Simulation summary

- CdZnTe2 (No. 160), (11-20) slab, film thickness 4.5 Å: PW91 ionization potential 5.48 eV
- GeSiO4 (No. 20), (110) slab, film thickness 15.0 Å: DFT (PBE) (remark: doubtful: it includes the strain energy of another functional's geometry) surface formation energy 1.00 J/m^2